{"formula": "MgCuAs", "sg": "P63/mmc", "xc": "vdW-DF3-opt1", "density of states within about 0.2 eV of the Fermi energy [states/eV per atom]": 0.090}
{"formula": "NaLiSeO4", "sg": "F-43m", "xc": "PBEsol", "theoretical E_g [eV]": 3.43}
{"formula": "triclinic AgGeSiAs3", "sg": "P1", "xc": "SG4", "V/N [Å^3/atom]": 22.7}
{"formula": "LuAgO", "sg": "P4/nmm", "xc": "MACE-MPA-0 (machine-learned potential)", "formation energy from the elements [eV atom⁻¹]": -2.19}